DFT results

Task: estimate the HSE06+D3(BJ)-ATM result for Ga6AlN7 (#12) (fixed Sc6AlN7 cell).
Answer: theoretical energy band gap 1.1 eV